Calculated properties

At the HSE06 level, the NaPoSe₂(101) surface (space group I4₁/amd) (slab thickness = 16.0 Å) shows a calculated band-gap energy of 0.0 eV. At the r²SCAN level, the intermetallic TaNb₂(001) surface (space group I4/mmm) (slab thickness = 4.9 Å) shows a calculated band-gap energy of 0.0 eV. According to HSE06, a (112̄0) surface slab of potassium scandium selenide (KScSe₂) (roughly 14 angstroms thick, using the ordered phase's crystallographic axes, outermost potassium atoms replaced by cesium) has a calculated band-gap energy of 2.4 eV. According to HSE06, the intermetallic Ir₂AuZn₃(110) surface (space group P4/mmm) (slab thickness = 6.5 Å) has a calculated band-gap energy of 0.0 eV.